compound & symmetry & functional & remark & result \\
\hline
orthorhombic Ti₂MoGe₆ & C222 & the RPA on formation and cohesion (on PBEsol's orbitals) & from hcp Ti & compound formation energy from RPA total energies -0.34 eV/atom \\
trigonal MnSiF₆ & P312 & PET-OMat & - & (∂P/∂T)_V at 300 K (MLIP) 1.94 MPa/K \\